Cr4C3N (Fmm2)
functional: r²SCAN
bulk modulus: 370 GPa

Ba8Ga3 (P-1), (010) face
functional: GGA-PBEsol
remark: perhaps lowered by a distortion
surface energy: 0.41 J/m2

HfTaC2 (R-3m), (10-14) face
functional: RPBE
adsorption energy of H by RPBE: 0.18 eV

BaW4N6 (Pmm2)
functional: r2SCAN+rVV10
formation energy: -0.81 eV/atom

strontium scandate (SrSc2O4) (Cmcm)
functional: HSE06
formation energy: -3.45 eV/atom

CuIn2AsTe2 (I-4m2)
functional: r2SCAN+rVV10
shear modulus: 24 GPa
Young's modulus: 62 GPa

MnFeAs2 (C2/m)
functional: r²SCAN
largest atomic moment: 3.64 μB
magnetisation: 1.06 T
size of the spin polarisation at Fermi level: 27 %
lead of parallel spins over the best other order: 9 meV per magnetic atom

MgZnSiO4 (Pnma), (120) face
functional: r²SCAN
surface energy: 1.28 J/m2

PrRu2B2 (Fddd), (101) face
functional: r²SCAN
work function: 3.62 eV

KCa7InSn6Te7O42 (P3)
functional: r2SCAN+rVV10
density: 5.20 g/cm³
energy above competing phases: 51 meV/atom
cohesive energy: 4.73 eV/atom

Sr4Ce4O11(O2) (Pm)
functional: r2SCANh
formation energy: -3.26 eV/atom

magnesium chromate (MgCrO4) (Pnma)
functional: r²SCAN
shear modulus: 27 GPa
Young's modulus: 63 GPa